CaTiSb(PO$_{4}$)$_{3}$ (R3c) / r2SCAN / Ti 3d orbital occupancy per atom: 1.9 / occupied Ti 3d band centre relative to the VBM: -4.30 eV / Sb 5s orbital occupancy per atom: 1.6 / occupied Sb 5s band centre relative to the VBM: -5.63 eV / Sb 5p orbital occupancy per atom: 1.4 / occupied Sb 5p band centre relative to the VBM: -4.45 eV
Mg$_{2}$Ir$_{3}$Sn (Cmmm) / r2SCAN / Ir 5d orbital occupancy per atom: 8.4 / mean energy of the filled iridium 5d states measured from the Fermi level: -2.57 eV / Sn 5s orbital occupancy per atom: 1.3 / mean energy of the filled tin 5s states measured from the Fermi level: -9.00 eV / Sn 5p orbital occupancy per atom: 2.8 / mean energy of the filled tin 5p states measured from the Fermi level: -4.78 eV
C$_{13}$H$_{16}$O$_{4}$S$_{2}$ (P2$_{1}$) / r2SCAN+rVV10 / C 2p orbital occupancy per atom: 3.0 / occupied C 2p band centre relative to the VBM: -3.89 eV / H 1s orbital occupancy per atom: 0.7 / occupied H 1s band centre relative to the VBM: -4.74 eV / O 2p orbital occupancy per atom: 4.8 / occupied O 2p band centre relative to the VBM: -2.48 eV
FeGa$_{2}$TeO$_{8}$ (Cmmm) / r2SCAN+U / Te 5s orbital occupancy per atom: 0.7 / mean energy of the filled tellurium 5s states measured from the Fermi level: -9.89 eV / Te 5p orbital occupancy per atom: 1.2 / mean energy of the filled tellurium 5p states measured from the Fermi level: -5.77 eV / O 2p orbital occupancy per atom: 5.0 / mean energy of the filled oxygen 2p states measured from the Fermi level: -2.74 eV